Simulation summary

At the PBEsol ΔSCF on r2SCAN geometries level, the V<sub>O</sub>-N<sub>O</sub> complex in monoclinic InGaZnO<sub>4</sub> (P2/m, No. 10) (Ga and Zn ordered in rows, charge +1, on the O site with 2 Ga at 1.88 to 2.15 Å and 2 Zn at 1.97 Å, atom: O with 2 Ga at 1.91 to 1.98 Å and 2 Zn at 2.06 to 2.12 Å, 2.5 Å from the defect) (remark: such values missed their lab check) shows an O 1s binding energy shift with respect to the corresponding site in the pristine bulk of 0.70 eV and an O 1s BE shift referenced to the mean over O sites in the pristine host of 0.96 eV.